DFT results

We ran DFT (r2SCAN) on an O atom (bonded to 1 In and 3 Ga; 2.39 Å from the defect) at an O vacancy (charge +2; the missing O was bonded to 2 In and 2 Ga; nearest metals Ga at 2.0 Å, Ga at 2.3 Å, In at 2.5 Å, In at 2.5 Å and Ga at 3.0 Å) in a-InGaZnO4 model prepared by cooling at 3 K/ps (remark: such values missed their lab check; a learned potential made the glass) and found that its C_Q (e²qQ/h) of ¹⁷O is 3.10 MHz and its η (EFG) is 0.47.